{"formula": "(1 1 0)-oriented ZrO2 surface", "sg": "C2/m", "case": "t_film = 9.0 Å", "measured": "ZrO2 (phase not stated): electron affinity = 2.5 eV", "xc": "DFT (PBEsol)", "electron affinity [eV]": 2.95}
{"formula": "RbCuC2", "sg": "P4/mmm", "case": "(110) surface, 12.6 Å film", "xc": "r2SCAN meta-GGA", "electron affinity [eV]": 2.54}